We ran r2SCAN+rVV10 on C6H4Br2 (P2_1/c) and found that its electron effective mass m* is 2.60 m_0.